First-principles data

- NiCr3(PO4)4 (Pm): r2SCAN+U and HSE06 maximum polar-mode LO frequency ω_LO 1302 cm-1
- Se2S (P21, monoclinic): r2SCAN and r2SCAN+rVV10 maximum polar-mode LO frequency ω_LO 352 cm-1